At the optB88-vdW level, trigonal Nb5Ta4 (P-3m1) (remark: doubtful: it includes the strain energy of another functional's geometry) shows a formation energy of 0.0 eV/atom.